YZn3Cu2 (space group Cmmm) / HSE06 (remark: without LO-TO splitting) / ω_max(Γ) 241 cm-1
SrAl2O4 (space group C2), +1.5% biaxial strain in the (010) plane, other dimensions held / r2SCAN (remark: without LO-TO splitting) / ω_max(Γ) 909 cm-1
Ba2Bi2O2S3 (space group C2/m) / r2SCAN (remark: without LO-TO splitting) / ω_max(Γ) 568 cm-1
LiZrSe2 (space group P-3m1), +1.5% uniaxial strain along [0001], other dimensions held / r2SCAN (remark: without LO-TO splitting) / ω_max(Γ) 306 cm-1